DFT results

| formula | symmetry | method | result |
|---|---|---|---|
| HgSn2As2 | R-3m, no. 166 | r2SCAN+rVV10 | volume per atom 25 Å³/atom |
| Li2Ca3Zn2P4 | P-3m1 | r2SCAN+rVV10 | theoretical density 3.10 g/cc; energy above the lowest-energy combination of other phases 28 meV atom⁻¹; cohesive energy of the solid 3.51 eV per atom |
| La4Bi2O | I4/mmm, no. 139 | r2SCAN+rVV10 | color coordinate difference a* − b* -1.7 |
| KPbBP2O8 | Cc | r2SCAN | shear modulus 18 GPa; elastic modulus 49 GPa |
| Mg2Si2As3P | C2, no. 5 | Meep, on r2SCAN with the gap of HSE06 | metalens zone efficiency at 365 nm 11 % |
| Pb2V3O9 | Cc, no. 9 | r2SCAN+U | theoretical E_g (direct) 1.52 eV; theoretical E_g^SOC 1.51 eV |
| CuRh2Te4 | C2/m | r2SCAN | theoretical bandgap energy 0.0 eV |
| AuSbF6 | P-1, no. 2 | r2SCAN | theoretical bandgap energy 1.8 eV |